Calculated properties

gallium(III) antimonide (#216), perfect screw dislocation, Burgers vector 1/2⟨110⟩, line along ⟨110⟩, lowest core structure found, dipole array with cores 21 Å apart by r2SCAN (remark: not checked against measurements) => shortest Ga-Sb bond length at the dislocation core 2.60 angstrom, longest Ga–Sb bond length in the core 2.80 angstrom, Sb-Sb bond length at the dislocation core 2.91 angstrom, Ga-Ga bond length at the dislocation core 2.52 angstrom